Computed values

Calculations on the (11-20) surface of Al5As3Sb2 (R3m) (6.2 Å film) with hybrid DFT (HSE06) yield a surface energy per unit area of 0.71 J/m².
With DFT (PBEsol), we obtain for AuSc4Se3 (P2/c) a formation enthalpy of -1.43 eV atom⁻¹.
With HISS, we obtain for the (10-10) surface plane of In3NiPd (P-3m1) (11.5 Å thick film) a calculated VBM–CBM gap of 0.00 eV.
Calculations on VCrCsCl6 (P312) with HISS yield a calculated energy separation between the highest filled and lowest empty states of 2.812 eV and a maximum local spin moment of 2.944 Bohr magnetons.
With HSE06+D3, we obtain for a sheet of InAlCl6 (C2) (1 layer) an E_vac − E_CBM of 3.47 eV.
With PET-OMat-S (machine-learned potential), we obtain for the (001) surface plane of Mo6W3NbTa2 (Immm) (13.4 Å thick film) a surface energy per unit area of 2.90 J/m².
Calculations on the (100) surface plane of Pt2LaGe (Cmcm) (10.2 Å thick film) with DFT (PBEsol) yield a DOS near EF (about ±0.2 eV) of 0.554 states/eV per atom.
With hybrid DFT (HSE06), we obtain for vanadium substituting for Nb in NiNb2Si2 (Immm) (25% V-doped) a DOS near EF (about ±0.4 eV) of 0.250 states/eV per atom.
Calculations on Al3Zn2Y3 (Cmcm) with HSEsol yield a calculated VBM–CBM gap of 0.00 eV.
With DFT (r2SCAN), we obtain for the (100) surface plane of AlAu8Pd2 (C2/m) (20.7 Å thick film) a work function of 4.83 eV.
With DFT (r2SCAN), we obtain for the neutral point defect V_Ru (site 4 of 4) in Al2RhRu2Ta (P4mm) (48 atoms per supercell) a DOS near EF (about ±0.4 eV) of 0.493 states/eV per atom.
With hybrid DFT (HSE06), we obtain for hexagonal La2O3 (P-3m1) an elastic constant C44 of 62.76 GPa, a Poisson's ratio from the Hill-averaged bulk and shear moduli of 0.348, a longitudinal sound velocity vl (polycrystalline) of 5.186 km/s, an isotropic aggregate VS of 2.503 km/s and a θD^el of 330.1 K. In experiments on it, the Debye temperature is 433 K.
With hybrid DFT (HSE06), we obtain for the point defect Y_W in 2H-WTe2 (site fraction 1/8) a calculated energy separation between the highest filled and lowest empty states of 0.024 eV and a maximum local spin moment of 0.239 Bohr magnetons.
With hybrid DFT (HSE06), we obtain for the neutral point defect V_Cd in AlCdCuS3 (Cm) (36-atom host supercell, chemical potentials taken from the elemental phases) (remark: doubtful: it includes the strain energy of another functional's geometry) a formation energy of 3.09 eV.
With hybrid DFT (HSE06), we obtain for Sb substituting for Ir in A15 V3Ir (Pm-3n) (1 in 8) a DOS near EF (about ±0.4 eV) of 0.544 states/eV per atom.
With HSE03, we obtain for CuRh2Mo (I4/mmm) a θD^el of 438.7 K.
Calculations on Ni substituting for Co in TaCo3 (P63/mmc) (1 in 18) with DFT (r2SCAN) yield a ΔE_sub of -0.33 eV.
With hybrid DFT (HSE06), we obtain for AlGaPdLa (R3m) a DOS near EF (about ±0.4 eV) of 0.516 states/eV per atom.
With hybrid DFT (HSE06), we obtain for the neutral point defect S_P in a sheet of CaPS3 (40 atoms per supercell) (remark: doubtful) an ionization potential (IP) of 5.82 eV.
With HSE12, we obtain for the (010) surface plane of Cd2CaCs2S4 (C2/m) (8.4 Å thick film) a calculated VBM–CBM gap of 2.70 eV.
With r2SCAN+SOC, we obtain for the point defect Mo_Zn in chalcopyrite SnZnAs2 (site fraction 1/8) (remark: doubtful: it includes the strain energy of another functional's geometry) a ΔE_sub of 2.38 eV.
Calculations on the neutral point defect V_Al (site 2 of 2) in Al3Pd4Ti (R-3m) (32-atom host supercell, chemical potentials taken from the elemental phases) with PET-OMat-S (machine-learned potential) yield a formation energy of 1.92 eV.
With SevenNet-l3i5 (machine-learned potential), we obtain for ZnCs2Cl3F2 (Amm2) a Voigt–Reuss–Hill shear modulus of 5.90 GPa, a Young's modulus (Voigt–Reuss–Hill average) of 15.05 GPa, a highest Γ-point phonon frequency of the simulation cell of 332.5 cm-1, a Poisson's ratio from the Hill-averaged bulk and shear moduli of 0.275, a longitudinal sound velocity vl (polycrystalline) of 2.379 km/s and an isotropic aggregate VS of 1.325 km/s.
Calculations on the neutral point defect v_Ti (14-fold site) in W5V5Ti2 (P3m1) (36-atom host supercell, chemical potentials taken from the elemental phases) with DFT (r2SCAN) yield a formation energy of 3.33 eV.
With DFT (r2SCAN), we obtain for the neutral point defect Al_i in SnAlTi2 (P4/mmm) (32 atoms per supercell) a DOS near EF (about ±0.4 eV) of 0.668 states/eV per atom.
With WC, we obtain for FeMnSi4 (P4/mmm) a DOS near EF (about ±0.4 eV) of 0.541 states/eV per atom, a spin polarization near the Fermi level of -6.95 % and a maximum local spin moment of 0.238 Bohr magnetons.
Calculations on the point defect Hf_Sr in In4Sr2Ba3 (P-3m1) (site fraction 1/8) with DFT (r2SCAN) yield a DOS near EF (about ±0.4 eV) of 0.691 states/eV per atom.
With r2SCAN-L, we obtain for the (10-10) surface plane of Ni3CoFe2 (P-3m1) (8.5 Å thick film) a work function of 4.61 eV.
With DFT (r2SCAN), we obtain for the neutral point defect V_Co (site 2 of 5) in Ni5Co7 (Pmm2) (36 atoms per supercell) a mean outward displacement of first-shell atoms from the defect site of -0.021 angstrom and a largest displacement magnitude among host-lattice atoms of 0.033 angstrom.
With DFT (PBEsol), we obtain for the (001) surface plane of UNa4O5 (I4/m) (6.9 Å thick film) a surface energy per unit area of 0.55 J/m².
With DFT (PBEsol), we obtain for the (110) surface plane of Heusler AlCo2Nb (Fm-3m) (4.2 Å thick film) a DOS near EF (about ±0.2 eV) of 1.191 states/eV per atom and a maximum local spin moment of 0.000 Bohr magnetons.
With DFT (PBEsol), we obtain for the point defect Lu_Sc (8-fold site) in Sc5Ge3 (P63/mcm) (site fraction 1/20) a ΔE_sub of 0.31 eV.